First-principles data

the gas-phase protolysis Hf(OH)F3 + H2O → Hf(OH)2F2 + HF / ωB97X-D3(BJ) / ΔS of reaction at 1 bar and 298 K: 3.3 J/(mol K) / reaction zero-point energy change ΔE_ZPE: -4.5 kJ/mol
gas-phase conversion of RuF₅ to RuF₄I via protonolysis by HI with release of HF / ωB97X-D3(BJ) / ΔS of reaction at 1 bar and 298 K: -3.9 J/(mol K) / reaction zero-point energy change ΔE_ZPE: 5.7 kJ/mol
gas-phase conversion of MoOCl₄ to MoO(CH₃S)Cl₃ via protonolysis by CH₃SH with release of HCl / ωB97X-D3(BJ) / ΔS of reaction at 1 bar and 298 K: -15.9 J/(mol K) / reaction zero-point energy change ΔE_ZPE: -3.7 kJ/mol
the gas-phase abstraction W((CH3)3CN)2(N(CH3)2)2 + OH → W(CH3C(CH2)(CH3)N)((CH3)3CN)(N(CH3)2)2 + H2O / ωB97X-D3(BJ) / ΔS of reaction at 1 bar and 298 K: 22.4 J/(mol K) / reaction zero-point energy change ΔE_ZPE: -5.3 kJ/mol
gas-phase oxidative addition NbCp(CO)3 + SiH2Cl2 → NbH(SiHCl2)Cp(CO)3 / ωB97X-D3(BJ) / ΔS of reaction at 1 bar and 298 K: -177.0 J/(mol K) / reaction zero-point energy change ΔE_ZPE: 1.8 kJ/mol
gas-phase protolysis Pt(CH3)2(cod) + H2O2 → Pt(CH3)(OOH)(cod) + CH4, cod: 1,5-cyclooctadiene / ωB97X-D3(BJ) / ΔS of reaction at 1 bar and 298 K: -22.2 J/(mol K) / reaction zero-point energy change ΔE_ZPE: -1.4 kJ/mol
the gas-phase silylation Ta((CH3)3CN)(N(CH3)2)3 + SiH4 → Ta((CH3)3CN)(N(CH3)2)2(SiH3) + HN(CH3)2 / ωB97X-D3(BJ) / ΔS of reaction at 1 bar and 298 K: 49.8 J/(mol K)
gas-phase addition pathway from MoOF₄ + N₂H₄ to Mo(NH₂NH)(OH)F₄ / ωB97X-D3(BJ) / ΔS of reaction at 1 bar and 298 K: -171.9 J/(mol K) / reaction zero-point energy change ΔE_ZPE: 7.2 kJ/mol
the gas-phase oxidative addition Ir(Me-amd)(CO)2 + SiH2Cl2 → IrH(Me-amd)(SiHCl2)(CO)2, Me-amd: N,N'-dimethylacetamidinate / ωB97X-D3(BJ) / ΔS of reaction at 1 bar and 298 K: -181.2 J/(mol K) / reaction zero-point energy change ΔE_ZPE: 4.7 kJ/mol
gas-phase conversion of SiH₂ClOH to SiH₂(OH)₂ via protonolysis by H₂O with release of HCl / ωB97X-D3(BJ) / ΔS of reaction at 1 bar and 298 K: -14.2 J/(mol K) / reaction zero-point energy change ΔE_ZPE: -5.0 kJ/mol
gas-phase conversion of PtF₆ to Pt(CH₃S)F₅ via protonolysis by CH₃SH with release of HF / ωB97X-D3(BJ) (remark: a species has a lower, rearranged form; a species is a high-lying triplet, not what would really form) / ΔS of reaction at 1 bar and 298 K: 2.5 J/(mol K) / reaction zero-point energy change ΔE_ZPE: -3.0 kJ/mol
gas-phase ligand exchange between Mo(N(CH₃)₂)4 and SiH₂Cl₂ yielding Mo(N(CH₃)₂)3(SiHCl₂) and HN(CH₃)₂ / ωB97X-D3(BJ) / ΔS of reaction at 1 bar and 298 K: 25.9 J/(mol K) / reaction zero-point energy change ΔE_ZPE: 8.3 kJ/mol